Crystal  Symmetry  System  Theory  E_strain [meV per atom]  Average in-plane normal stress (+ tensile, − compressive) [GPa]
orthorhombic magnesium silicon nitride  Pna2_1, No. 33  +2.25% equibiaxial strain in (100)  PET-OMAD-S (machine-learned potential)  11.23  7.322